First-principles data

Compound & Space group & Case & observed & Functional & Remark & Calculated band gap [eV] \\
\hline
Cu2STe & R3m & at 3 GPa & - & MS1 & - & 0.00 \\
Na3TaF8 & C2/c & - & - & HSE & - & 6.66 \\
Zn2SnAs3 & Cm & Imm2 order & - & LDA & - & 0.00 \\
C3 Ge4 Pb1 Si6 & R3m & - & - & SCAN & - & 0.00 \\
Pb2CdBi2 & I4/mmm & - & - & HSE & doubtful: it relaxed to a cell whose proportions differ from the given one's by over 8% & 0.00 \\
cadmium lead selenide Cd₃Pb₂Se₅ & Imm2 & - & - & HSE & - & 1.91 \\
Cd4Sn3S2Te5 & Cm & - & - & HSE & - & 0.81 \\
C4H6N6O3 & C2/c & - & - & TASK & - & 2.70 \\
AlFeNi2C & P4/mmm & - & - & r²SCAN & - & 0.00 \\
Cd1 Li2 S2 Se2 Si1 & Cc & - & - & r²SCAN & - & 2.48 \\
cobalt nickel silicide CoNiSi₂ & Pmn2₁ & +5.4% shear strain between [010] and [001] & - & r²SCAN & - & 0.00 \\
niobia & P-1 & - & Nb2O5 (phase not stated): band gap = 3.4 eV (n-type) & QSGW & - & 5.26 \\